DFT results

Ta₂Rh (I4/mcm) was studied in r²SCAN, where its formation energy equals -0.33 eV/atom.
Zr₂TiAu (P4/mmm) (biaxial ε_∥ = -0.8%, (100) plane) was studied in PET-OMat-S (machine-learned potential) (remark: without LO-TO splitting), where its highest zone-center phonon frequency equals 248 cm-1.
Within AM05, AgAl₅ (Pmmm) is found to have a density of states within about 0.2 eV of the Fermi level of 0.377 states/eV per atom.
CoPt₈ (I4/mmm) was studied in r²SCAN, where its spin polarisation near the Fermi level equals -15.34 %.